DFT results

ωB97X-D3(BJ) predicts that gaseous SnMe(CF3) (name: methyl(trifluoromethyl)tin) has a Hirshfeld atomic charge of Sn of 0.41 e, a Hirshfeld partial charge on the methyl (Me) ligand of -0.14 e and a net Hirshfeld charge on the CF3 ligand of -0.27 e.
rev-vdW-DF2 predicts that the reaction tmeda* → CH3N(CH2)CH2CH2N(CH3)CH3* + H* on Si-terminated CoSi2(111) (tmeda: tetramethylethylenediamine) (remark: not checked against measurements) has a reaction energy with each species adsorbed separately of 0.26 eV.
r²SCAN + Boltzmann transport with a constant relaxation time gives monoclinic MoAs$_2$ (molybdenum diarsenide) (C2/m, No. 12) (r²SCAN geometry, b < c < a setting) (remark: this method missed its lab check on Hall coefficients for a constant mean free path; a component's sign depends on the scattering that is assumed; so anisotropic that a polycrystal's value can lie far from the mean) a direction-averaged ordinary low-field Hall coefficient R$_H$ at 295 K (negative for electrons) of -0.701 ×10⁻¹⁰ m³/C.
LAK with a full core hole on r²SCAN geometries gives the mean spectrum of 8 random O atoms in a-InGaZnO (In:Ga:Zn = 1:1:2) (non-defective cell, melt-quench realization 4, spectrum broadened by 1 eV, photon energies calibrated using the experimental ZnO peak) (remark: such values missed their lab check; a learned potential made the glass) a photon energy at which the O K-edge absorption cross section first reaches 0.25 Mb of 532.10 eV, an O K-edge absorption centroid position in the 528–548 eV window of 538.61 eV and a X-ray energy at which the O K-edge absorption has its only peak of 534.6 eV.
ωB97M-V//ωB97X-D3(BJ) gives the gas-phase dissociative ionization e⁻ + MoCl3(NCMe) → MoCl3⁺ + MeCN + 2 e⁻ (NCMe: acetonitrile) (remark: not checked against measurements) a thermochemical reaction threshold ΔE(0 K) of 9.87 eV.
r²SCAN on HSE06 geometries gives the complex formed by a substitutional tin dopant and a carbon interstitial defect in diamond cubic silicon (Fd$\bar{3}$m, No. 227) (charge -1, spin 1/2, about Cs symmetry, nucleus: Si with 4 Si at 2.33 to 2.36 Å, 3.72 Å from the atom with the most spin, mean of 2 alike) (remark: probably depends on the cell's size) a spin-up minus spin-down electron count in the atom's Voronoi cell of 0.027 electrons.
scalar-relativistic Hartree-Fock predicts that an isolated neutral Si–Ba atom pair (most stable electronic state found, E = 0 for the dissociated atoms) (remark: not checked against measurements) has a V(r = 1.2 Å) of 78.39 eV, a V(r = 1.3 Å) of 54.45 eV, a V(r = 1.4 Å) of 37.48 eV, a V(r = 1.5 Å) of 25.69 eV, a V(r = 1.6 Å) of 17.61 eV and a V(r = 1.8 Å) of 8.392 eV.
optB88-vdW//rev-vdW-DF2 predicts that C/Ni(111) adlayer system with atomic C (surface cell area 0.85 nm²) (remark: not checked against measurements) has a ΔE$_f$ per adsorbate at 1.2 nm^-2 vs. CH$_4$(g) and H$_2$(g), mean of 1.58 eV and a ΔE$_f$ per adsorbate at 4.7 nm^-2 vs. CH$_4$(g) and H$_2$(g), mean of 1.58 eV.
r²SCAN+rVV10//rev-vdW-DF2 predicts that *CHCHC(O)CHCC + *O → *CCHC(O)CHCC + *OH on Rh(211) (remark: not checked against measurements; the slab's lower magnetic state isn't used) has a reaction energy with each species adsorbed separately of -0.33 eV.
DFT-PBEsol predicts that nitrogen substituting for oxygen in rutile stannic oxide (uncharged, spin magnetic moment 1 μ$_B$) has a distance between N and its nearest Sn neighbour of 2.09 Å, a N–Sn stretching force constant for the nearest Sn atom of 9.9 eV/Å², a nitrogen–tin separation for the 2nd to 3rd closest neighbouring tin atoms of 2.11 Å, a radial force constant k$_r$ between N and each of the 2nd to 3rd closest neighbouring Sn atoms of 9.1 eV/Å², a distance between N and its nearest O neighbour of 2.67 Å and a N–O stretching force constant for the nearest O atom of 4.1 eV/Å².
scalar-relativistic Hartree-Fock gives an isolated pair of neutral P and As atoms (lowest electronic state found, relative to the separate atoms) (remark: not checked against measurements) a V(r = 1.1 Å) of 56.16 eV, a V(r = 1.2 Å) of 36.67 eV, a V(r = 1.3 Å) of 22.99 eV, a V(r = 1.4 Å) of 13.58 eV, a V(r = 1.5 Å) of 7.305 eV and a V(r = 1.6 Å) of 3.299 eV.
rev-vdW-DF2//r²SCAN+rVV10 gives the removal of one surface atom as H2O(g) on initially bare bixbyite In$_2$O$_3$(111) surface at an adsorbed HBr coverage of 3.4 nm⁻² (1.78 nm² surface cell) (remark: not checked against measurements; an upper bound) a lowest removal energy found among the sites, with any ligands supplied by the surface of 0.70 eV.